Calculated properties

formula; space group; method; remark; result
aluminum indium gallium selenide Al3In2GaSe6; No. 8; r²SCAN+D3(BJ); -; "reciprocal of the direction-averaged inverse hole effective mass 0.391 m0; mixing energy relative to In5GaSe6 and Al5GaSe6 in the Cm structure -13.88 meV atom⁻¹"
CaYAgS3; P21/m; DFT (PBEsol); -; reciprocal of the direction-averaged inverse hole effective mass 0.555 m0
PbBiSbO6; P312; DFT (PBEsol); -; "reciprocal of the direction-averaged inverse hole effective mass 0.663 m0; Hill shear modulus 39.54 GPa; Hill Young's modulus E_H 103.8 GPa; highest phonon frequency at q = 0 for the cell used in the calculation 611.3 cm-1; mixing energy relative to PbSb2O6 and PbBi2O6 in the P-31m structure 5.151 meV atom⁻¹; ν_H 0.313"
BaTa2Se3S3; Cm; r2SCAN meta-GGA; doubtful; reciprocal of the direction-averaged inverse hole effective mass 0.921 m0